{"formula": "tetragonal cesium aluminum oxide (Cs8AlO4)", "sg": "I-42m", "xc": "DFT-r2SCAN", "remark": "the magnetic order is undecided", "largest atomic moment [μB]": 0.01, "magnetisation [T]": 0.01, "size of the spin polarisation at Fermi level [%]": 3}
{"formula": "orthorhombic intermetallic CoNiPt", "sg": "Cmcm", "xc": "DFT-r2SCAN", "largest atomic moment [μB]": 2.13, "magnetisation [T]": 0.98, "size of the spin polarisation at Fermi level [%]": 70, "lead of parallel spins over the best other order [meV per magnetic atom]": 68}
{"formula": "tetragonal intermetallic Ni8Pd", "sg": "I4/mmm", "xc": "DFT-r2SCAN", "largest atomic moment [μB]": 0.86, "magnetisation [T]": 0.75, "size of the spin polarisation at Fermi level [%]": 76, "lead of parallel spins over the best other order [meV per magnetic atom]": 79}
{"formula": "tetragonal AlWOF5", "sg": "I4/m", "xc": "r2SCAN+U", "remark": "the magnetic order is undecided", "largest atomic moment [μB]": 1.20, "magnetisation [T]": 0.22, "lead of parallel spins over the best other order [meV per magnetic atom]": 0.0}